Within B3LYP-D4/C-PCM with no outer waters, [Ru(C$_{6}$H$_{5}$O$_{7}$)(H$_{2}$O)$_{3}$]⁻(aq) (octahedral, singlet, ligand bound by 1 alcohol OH and 2 carboxyl O, protonated at coordinated alcohol O; ligand, in any protonation state: citrate) is found to have a maximum harmonic vibrational wavenumber of 3810 1/cm. Within B3LYP-D4/C-PCM with no outer waters, aqueous-phase [Ba(C$_{5}$H$_{7}$O$_{2}$)(H$_{2}$O)$_{7}$]+ (distorted capped square antiprismatic, singlet, ligand bound by 2 carbonyl O; ligand, in any protonation state: acetylacetonate) is found to have a maximum harmonic vibrational wavenumber of 3848 1/cm.